Q: What does LAK on r²SCAN geometries give for an O atom (bonded to 4 In; 3.84 Å from the defect) at interstitial H (charge +1; as a hydroxyl; nearest metals In at 2.6 Å, Zn at 2.6 Å, In at 2.6 Å, Ga at 2.7 Å and Zn at 2.9 Å) in non-crystalline InGaZnO$_{4}$ formed by cooling at 3 kelvin per picosecond (remark: such values missed their lab check; a learned potential made the glass; includes a lasting rearrangement of the glass)?
A: The C_Q(¹⁷O) is 1.31 MHz.